Calculated properties

Crystal, Space group, System, Method, Remark, Result
NiPdSi₂, Cm, -, MVS, -, density of states within about 0.2 eV of the Fermi energy 0.424 states/eV per atom; mean Fermi velocity ⟨vF⟩ 5.686 10⁵ m/s
silicon tetrafluoride, I4̄3m, P = 2 GPa, PET-OMat-S+D3(BJ) (machine-learned potential), without LO-TO splitting, highest Γ-point phonon frequency 941 1/cm
NbMoN, P4/nmm, -, rVV10, -, volume per atom 13.0 A^3/atom
YLiCl₄, C2/m, -, r2SCAN+D3(BJ), doubtful, hole effective mass (harmonic mean over directions) 1.857 mₑ
CdMgS₂, P4/mmm, constrained to the MgCdSe₂ lattice, HSE06, -, theoretical E_gap 1.20 eV
Al₄GaP₅, I4̄m2, -, r2SCAN, -, density ρ 2.701 g/cm3; average nearest-neighbor distance 2.367 Å; unit-cell parameter a 3.869 Å; lattice parameter c 27.31 Å; mean distance between the phosphorus site and the 4 closest atoms 2.368 Å
Pt₂SeS, Fmmm, uniaxially strained by -2.25% along [100], HSE06, -, "theoretical direct gap Eg,dir 1.388 eV; energy difference ΔE with respect to the unstrained lattice 4.759 meV per atom; uniaxial stress (tension positive) -3.350 GPa"
Hf2GaN, R3m, at 5 GPa, OFR2, -, volume per atom 14.7 A^3/atom
AlMgZr₂, Pmmm, -, SevenNet-0 (machine-learned potential), doubtful: it relaxed to a cell whose proportions differ from the given one's by over 8%, volume per atom 20.7 A^3/atom
Pb₃SSeTe, P3m1, -, r2SCAN, -, electron effective mass 0.39 mₑ
Mg2Sc6CO, Fm-3m, -, MS0, -, density of states within about 0.2 eV of the Fermi energy 0.803 states/eV per atom
ZnCd₂MgSe₄, Cm, -, LDA, -, volume per atom 25.7 A^3/atom